DFT results

When the etch step (*O)SiF3 + H2O(g) → *OH + SiF3(OH)(g) (H2O breaking the last Si-O back bond; once the site has reacted with 2 HF) on a-SiO₂ with a free-OH surface coverage of 1.4 groups/nm² (scission of the 1.59 Å bond at the Si with starting bonds Si-F 1.56, 1.57, 1.58 Å and Si-O 1.59 Å, in-plane cell area 1.45 nm²) is calculated with HSE06-D3(BJ)//r2SCAN+rVV10 with a ωB97M-V cluster correction (remark: not checked against measurements; one patch of a glass that a learned potential made; one site of one small amorphous model; the surface is metastable, as it has a lower form), the ΔE_ads prior to reaction (< 0 when bound) is -0.57 eV, the reaction energy from separated reactants to separated products is 0.34 eV, the final-state energy relative to the separated reactants (products still adsorbed) is -0.45 eV and the E_des of the gaseous product is 0.79 eV.